Calculated properties

formula, symmetry, functional, result
orthorhombic La₄CaAs₅, Immm, r2SCAN+rVV10, real dielectric function ε_1(633 nm) 5.0; ε_2 at 633 nm 6.0
tetragonal In₂CuTi, P4/mmm, r2SCAN, ε_2 at 0.5 eV excluding the intraband (Drude) term 48; ε_2 at 0.75 eV excluding the intraband (Drude) term 28; ε_2 at 1 eV excluding the intraband (Drude) term 18; ε_2 at 1.25 eV excluding the intraband (Drude) term 19; ε_2 at 1.5 eV excluding the intraband (Drude) term 18; ε_2 at 2 eV excluding the intraband (Drude) term 18
α-Li₄ZnP₂O₈, -, r2SCAN, hole eff. mass (3° from c) 5.6 mₑ; hole mass 3° off the bc-plane normal 13 mₑ; hole effective mass along the b axis 14 mₑ
monoclinic PaBaRb₂Se₄, P2/m, r2SCAN+rVV10, net magnetization 0.00 μB/atom
Sc2Pt3, Fdd2, r2SCAN, worst-axis ρ_0λ 30.0 ×10⁻¹⁶ Ω m²
monoclinic Cs₂IF₇, C2/c, r2SCAN, principal EFG component V_zz at the Cs site 2.34 ×10²¹ V/m²; asymmetry parameter η of the Cs EFG tensor 0.77; modulus of the cesium nuclear quadrupole coupling e²Qq/h 0.194 MHz; frequency of the uppermost Cs NQR line 0.039 MHz; principal EFG component V_zz at the I site -7.70 ×10²¹ V/m²; asymmetry parameter η of the I EFG tensor 0.60
tetragonal CoMn₂V₃, P4/mmm, r2SCAN, slope of ln(magnetic moment) vs. ln(volume) 3.80; modulus of hydrostatic compression 66.5 GPa
triclinic HgCaTl₂F₆, P-1, r2SCAN, F 2p PDOS per atom integrated over occupied states 5.7; normalized first moment of the occupied F 2p projected density of states about the VBM -2.31 eV
orthorhombic ZnPt₅Ni₂, Pbam, r2SCAN, average Bader volume per Ni atom 10.1 Å³; average Bader volume per Pt atom 16.4 Å³; average Bader volume per Zn atom 9.8 Å³
orthorhombic Pd₄MoNb, Pmmm, r2SCAN, absorption cross section per unit volume of a small sphere in water from 400 to 700 nm 9.1 μm²/μm³; absorption cross section per unit volume of a small sphere in water from 700 to 1350 nm 3.9 μm²/μm³
tetragonal NbSb₂, I4/mcm, r2SCAN, reflectance (λ = 450 nm) 49 %; reflectance (λ = 550 nm) 52 %; reflectance (λ = 633 nm) 50 %; reflectance (λ = 650 nm) 50 %
orthorhombic GaCu₂SbS₄, Pmn2₁, r2SCAN, modulus of the gallium nuclear quadrupole coupling e²Qq/h 11.8 MHz; frequency of the uppermost Ga NQR line 5.92 MHz; principal EFG component V_zz at the Sb site 5.40 ×10²¹ V/m²; asymmetry parameter η of the Sb EFG tensor 0.42; modulus of the antimony nuclear quadrupole coupling e²Qq/h 70.9 MHz; frequency of the uppermost Sb NQR line 20.6 MHz
rhombohedral Pt₆Sr₂BSb, R-3m, r2SCAN, density of states at the Fermi level 0.27 per eV per atom
Ba2CuSi, Amm2, r2SCAN, ε_2 at 0.5 eV excluding the intraband (Drude) term 8.9; ε_2 at 0.75 eV excluding the intraband (Drude) term 9.7; ε_2 at 1 eV excluding the intraband (Drude) term 11; ε_2 at 1.25 eV excluding the intraband (Drude) term 11; ε_2 at 1.5 eV excluding the intraband (Drude) term 10; ε_2 at 2 eV excluding the intraband (Drude) term 15
monoclinic ScAgEuS₃, C2/m, r2SCAN, S 3p PDOS per atom integrated over occupied states 4.8; centre of gravity of the occupied S 3p states with respect to the Fermi energy -4.06 eV
tetragonal SnPd₂SrAs, P4/nmm, r2SCAN, density of states at the Fermi level 0.47 per eV per atom
triclinic VSc₂CaO₆, P1, r2SCAN+U, density of states effective mass for electrons 10 mₑ; effective density of states for electrons at T = 300 K 8.5e+20 cm^-3; splitting between the lowest CB and the next like-spin CB 0.01 eV; energy offset to the CBM of the other spin channel 0.69 eV; effective mass of a hole (m*_h) 12 mₑ; valence band DOS mass 6.9 mₑ
monoclinic Al₂CuLa₂, C2/m, r2SCAN, absorption cross section per unit volume of a small sphere in water from 400 to 700 nm 16 μm²/μm³; absorption cross section per unit volume of a small sphere in water from 700 to 1350 nm 4.7 μm²/μm³
orthorhombic Sn₂Sr₄Se₉, Pbam, r2SCAN+rVV10, density of states effective mass for electrons 0.99 mₑ; effective density of states for electrons at T = 300 K 2.5e+19 cm^-3; spacing of the two lowest CBs 0.00 eV; effective mass of a hole (m*_h) 2.7 mₑ; valence band DOS mass 3.5 mₑ; effective density of states for holes at T = 300 K 1.7e+20 cm^-3
orthorhombic Fe₂Cs₂P₃O₈F₇, Aea2, r2SCAN+U, hull distance 10 meV atom⁻¹; density 3.48 g cm⁻³
orthorhombic IrNi₂B, Cmcm, r2SCAN, average Bader volume per Ni atom 9.4 Å³; average Bader volume per Ir atom 15.5 Å³; average Bader volume per B atom 6.4 Å³
monoclinic Mg₂NaKCl₆, C2/c, r2SCAN+rVV10, density of states effective mass for electrons 0.45 mₑ; effective density of states for electrons at T = 300 K 7.6e+18 cm^-3; spacing of the two lowest CBs 1.55 eV; effective mass of a hole (m*_h) 3.4 mₑ; valence band DOS mass 7.9 mₑ; effective density of states for holes at T = 300 K 5.6e+20 cm^-3
orthorhombic BaP, Pbca, r2SCAN+rVV10, dE_g/dP -50.1 meV/GPa; computed change in band gap per unit volumetric strain 1.93 eV; computed direct-gap volume deformation potential a_V 1.47 eV; modulus of hydrostatic compression 38.5 GPa
orthorhombic Co₅MnMg₂B₂, Pbam, r2SCAN, cell volume per atom 10.8 Å^3/atom
tetragonal PdIr₂YB, P4/mmm, r2SCAN, worst-axis ρ_0λ 53.6 ×10⁻¹⁶ Ω m²
triclinic C₆H₉N₃O₅, P-1, r2SCAN+rVV10, effective hole mass parallel to a 2.9 mₑ
tetragonal MnSrBaO₄, I4mm, r2SCAN+U shifted to the HSE06 gap, computed absorption threshold measured from the band-gap energy 0.16 eV; energy at which direct absorption first reaches 10 per micrometre 2.88 eV; direct-transition absorption coefficient α(589 nm) 0.17 per μm; ideal solar cell efficiency for a 0.5 μm thick absorber with direct absorption only 17.8 %
cubic pyrochlore Re₂Cd₂O₇, -, r2SCAN, λ at the reflectance dip 560 nm; reflectance at the local minimum of the reflection spectrum 10 %
Cu2Ge2AsP3, C2, r2SCAN, worst-axis ρ_0λ 16.5 ×10⁻¹⁶ Ω m²
orthorhombic GaIn₃IrSr, Pmma, r2SCAN, Ga 4s PDOS per atom integrated over occupied states 1.2; centre of gravity of the occupied Ga 4s states with respect to the Fermi energy -6.09 eV; Ga 4p PDOS per atom integrated over occupied states 2.2; centre of gravity of the occupied Ga 4p states with respect to the Fermi energy -3.14 eV
cubic CuRhNiFe, F-43m, r2SCAN, ε_2 at 0.5 eV excluding the intraband (Drude) term 23; ε_2 at 0.75 eV excluding the intraband (Drude) term 42; ε_2 at 1 eV excluding the intraband (Drude) term 48; ε_2 at 1.25 eV excluding the intraband (Drude) term 42; ε_2 at 1.5 eV excluding the intraband (Drude) term 36; ε_2 at 2 eV excluding the intraband (Drude) term 38
Bi2MnTe4, R-3m, r2SCAN+SOC, orbital contribution to the Bi magnetic moment with spins oriented along the c axis -0.002 Bohr magnetons; orbital contribution to the Mn magnetic moment with spins oriented along the c axis 0.019 Bohr magnetons; bismuth orbital moment m_orb for S ∥ a -0.001 Bohr magnetons; manganese orbital moment m_orb for S ∥ a 0.016 Bohr magnetons